{"formula": "SrGeV2O8", "sg": "C2/c", "case": "T/K = 600", "xc": "r2SCAN", "lattice thermal conductivity κL of an individual 100 nm crystallite along the a axis [W/mK]": 1.4, "grain-interior phonon thermal conductivity parallel to b at 100 nm grain size [W/mK]": 2.1, "single-grain lattice thermal conductivity κl (c axis, 100 nm grain) [W/mK]": 1.5}
{"formula": "Y2Se3 (yttrium sesquiselenide)", "sg": "Fddd", "case": "T/K = 300", "xc": "r²SCAN+rVV10", "lattice thermal conductivity κL of an individual 100 nm crystallite along the a axis [W/mK]": 2.1, "grain-interior phonon thermal conductivity parallel to b at 100 nm grain size [W/mK]": 2.1, "single-grain lattice thermal conductivity κl (c axis, 100 nm grain) [W/mK]": 2.1}